Computed values

| Crystal | Case | Method | Remark | Result |
|---|---|---|---|---|
| wurtzite-phase ZnO in which sulfur occupies 8.33% of the anion positions | stress-free conditions, Zn48O44S4 computational cell, 48 formula units reversing polarization by the lowest-barrier unconstrained path located | r2SCAN+rVV10 | not checked against measurements | polarization reversal barrier 66.7 meV per formula unit |
| wurtzite AlN with In on 8.33% of the cation sites and Gd on 8.33% of the cation sites | stress-free, one quasi-random Al40In4Gd4N48 cell, uniform polarization reversal through the layered hexagonal structure | DFT (LDA) | not checked against measurements | polarization reversal barrier 240.6 meV per formula unit; energy of the switched state relative to the initial state, with the dopant sites unchanged 4.6 meV per formula unit; Ps along c (ΔP/2) 127.0 μC/cm² |
| HfO2:(Al,W) in the polar Pca2₁ phase, on 12.5% and 6.25% of cation sites respectively | stress-free boundary conditions, one quasirandom Hf26Al4W2O64 simulation cell, whole-cell polarization switching that swaps polar and spacer layers | DFT-PBEsol | not checked against measurements | polarization reversal barrier 15.8 meV per formula unit; energy of the switched state relative to the initial state, with the dopant sites unchanged -22.9 meV per formula unit; Ps along c (ΔP/2) 37.7 μC/cm² |
| Hf0.5Zr0.5O2 in the polar orthorhombic phase (space group Pca2_1, No. 29) with uncompensated V_O on 3.12% of O sites | (001) film with εxx = εyy = -2% in the film plane, one Hf16Zr16O62 SQS supercell, all polar units switched together via the tetragonal phase | r2SCAN+rVV10 | not checked against measurements | polarization reversal barrier 65.1 meV per formula unit; energy of the switched state relative to the initial state, with the dopant sites unchanged 0.7 meV per formula unit; Ps along c (ΔP/2) 61.6 μC/cm² |
| Hf0.5Zr0.5O2:Lu (Pca2₁, 6.25% cation-site substitution, 1.56% of O sites vacant for charge balance) | (111) film with εxx = εyy = -2% in the film plane, one Hf15Zr15Lu2O63 SQS supercell, all polar units switched together via the tetragonal phase | DFT (r2SCAN) | not checked against measurements | polarization reversal barrier 40.8 meV per formula unit; energy of the switched state relative to the initial state, with the dopant sites unchanged 12.7 meV per formula unit; Ps along c (ΔP/2) 51.0 μC/cm² |
| polar orthorhombic (Pca21) ZrO2 with Tb on 6.25% of the cation sites and compensating vacancies on 1.56% of the O sites | stress-free, one quasi-random Zr30Tb2O63 cell, uniform polarization reversal with oxygen crossing the cation planes, through Pbcm | HSE06 on r2SCAN+rVV10 geometries | not checked against measurements | polarization reversal barrier 176.9 meV per formula unit |
| Mg-Zr co-doped wurtzite GaN with 8.33% Mg and 8.33% Zr on the cation sites | (0001) film, equibiaxial strain 0%, one SQS realization (Ga40Mg4Zr4N48), lowest unconstrained path found for polarization switching in 48 f.u. | DFT (LDA) | not checked against measurements | polarization reversal barrier 103.7 meV per formula unit |
| polar orthorhombic (Pca21) HfO2 with Sc on 6.25% of the cation sites and compensating vacancies on 1.56% of the O sites | (111) film at +1% biaxial strain, one quasi-random Hf30Sc2O63 cell, uniform polarization reversal with the polar and spacer layers swapping roles | DFT (r2SCAN) | not checked against measurements; another path to the same state is lower | polarization reversal barrier 69.4 meV per formula unit |
| Be-Si co-doped wurtzite AlN with 25% Be and 25% Si on the cation sites | unstressed, one Al24Be12Si12N48 SQS, +P to −P along the lowest unconstrained path located, 48 f.u. switched | r2SCAN+rVV10 | not checked against measurements | polarization reversal barrier 87.3 meV per formula unit |
| Hf0.75Zr0.25O2:Sr (Pca2₁, 6.25% cation-site substitution, 3.12% of O sites vacant for charge balance) | stress-free boundary conditions, one quasirandom Hf23Zr7Sr2O62 simulation cell, whole-cell polarization switching that swaps polar and spacer layers | HSE06 on r2SCAN+rVV10 geometries | not checked against measurements; the band's highest image may be no saddle | polarization reversal barrier 57.9 meV per formula unit |
| Zn-Ti co-doped wurtzite AlN with 8.33% Zn and 8.33% Ti on the cation sites | (0001) thin film, in-plane biaxial strain -3%, one Al40Zn4Ti4N48 quasirandom supercell, homogeneous ferroelectric switching along the path through the planar h-BN-like configuration | DFT (r2SCAN) | not checked against measurements | polarization reversal barrier 597.8 meV per formula unit; energy of the switched state relative to the initial state, with the dopant sites unchanged 4.5 meV per formula unit; Ps along c (ΔP/2) 145.5 μC/cm² |
| polar orthorhombic (Pca21) ZrO2 with Y on 6.25% of the cation sites and Nb on 6.25% of the cation sites | (001) film at +2% biaxial strain, one quasi-random Zr28Y2Nb2O64 cell, uniform polarization reversal with the polar and spacer layers swapping roles | DFT (r2SCAN) | not checked against measurements | polarization reversal barrier 6.5 meV per formula unit; energy of the switched state relative to the initial state, with the dopant sites unchanged -1.5 meV per formula unit; Ps along c (ΔP/2) 40.5 μC/cm² |
| wurtzite Zn0.67Mg0.33O with Ce on 4.17% of the cation sites and compensating vacancies on 4.17% of the cation sites | stress-free, one quasi-random Zn28Mg16Ce2O48 cell, uniform polarization reversal through the layered hexagonal structure | DFT-PBEsol | not checked against measurements | polarization reversal barrier 41.1 meV per formula unit; energy of the switched state relative to the initial state, with the dopant sites unchanged -5.8 meV per formula unit; Ps along c (ΔP/2) 70.7 μC/cm² |
| HfO2:Tb (Pca2₁, 6.25% cation-site substitution, 1.56% of O sites vacant for charge balance) | no applied stress, one quasirandom Hf30Tb2O63 supercell, single-domain homogeneous reversal by way of the T phase (P4_2/nmc) | DFT (r2SCAN) | not checked against measurements; the tetragonal structure is distorted | polarization reversal barrier 67.6 meV per formula unit; energy of the switched state relative to the initial state, with the dopant sites unchanged 21.0 meV per formula unit; Ps along c (ΔP/2) 47.4 μC/cm² |
| Mg-Zr co-doped wurtzite AlN with 16.7% Mg and 16.7% Zr on the cation sites | (0001) film, equibiaxial strain +1%, one SQS realization (Al32Mg8Zr8N48), lowest unconstrained path found for polarization switching in 48 f.u. | DFT (LDA) | not checked against measurements | polarization reversal barrier 54.7 meV per formula unit |
| HfO2:Ca (Pca2₁, 6.25% cation-site substitution, 3.12% of O sites vacant for charge balance) | biaxially strained (+2%) (001) film, single Hf30Ca2O62 SQS, coherent polarization reversal by exchange of the polar and nonpolar spacer layers | r2SCAN+rVV10 | not checked against measurements | polarization reversal barrier 33.2 meV per formula unit; energy of the switched state relative to the initial state, with the dopant sites unchanged 30.8 meV per formula unit; Ps along c (ΔP/2) 39.0 μC/cm² |
| HfO2:In (Pca2₁, 6.25% cation-site substitution, 1.56% of O sites vacant for charge balance) | (111) film, equibiaxial strain 0%, one SQS realization (Hf30In2O63), lowest unconstrained path found for polarization switching in 32 f.u. | DFT-PBEsol | not checked against measurements | polarization reversal barrier 52.6 meV per formula unit |
| Hf0.5Zr0.5O2:Be (Pca2₁, 3.12% cation-site substitution, 1.56% of O sites vacant for charge balance) | (001) film with εxx = εyy = -2% in the film plane, one Zr16Hf15BeO63 SQS supercell, homogeneous reversal via space group Pbcm, O atoms traversing the cation planes | DFT (r2SCAN) | not checked against measurements | polarization reversal barrier 132.7 meV per formula unit; energy of the switched state relative to the initial state, with the dopant sites unchanged 7.0 meV per formula unit; Ps along c (ΔP/2) 65.9 μC/cm² |
| Ti-doped polar orthorhombic HfO2 (Pca2₁) with Ti on 6.25% of cation sites | (001) film with εxx = εyy = +2% in the film plane, one Hf30Ti2O64 SQS supercell, homogeneous reversal via space group Pbcm, O atoms traversing the cation planes | r2SCAN+rVV10 | not checked against measurements | polarization reversal barrier 166.6 meV per formula unit; energy of the switched state relative to the initial state, with the dopant sites unchanged 0.1 meV per formula unit; Ps along c (ΔP/2) 74.5 μC/cm² |
| In-La co-doped wurtzite AlN with 8.33% In and 8.33% La on the cation sites | zero pressure, single Al40In4La4N48 SQS realization, uniform (no nucleation or domain walls) switching through the layered hexagonal structure | HSE06 on r2SCAN+rVV10 geometries | not checked against measurements | polarization reversal barrier 306.6 meV per formula unit |
| Ce-doped polar orthorhombic Hf0.5Zr0.5O2 (Pca2₁) with Ce on 12.5% of cation sites | biaxially strained (+2%) (001) film, single Hf14Zr14Ce4O64 SQS, coherent polarization reversal by exchange of the polar and nonpolar spacer layers | r2SCAN+rVV10 | not checked against measurements; the path passes a structure below both polar states | polarization reversal barrier 15.3 meV per formula unit |